Calculated properties

| compound | system | functional | remark | EA [eV] |
|---|---|---|---|---|
| W2Mo2Se3STe4 | nanosheet, both in-plane lattice constants changed by +0.5% | GGA-PBE | doubtful | 4.26 |
| PbO | nanosheet | LDA | - | 2.35 |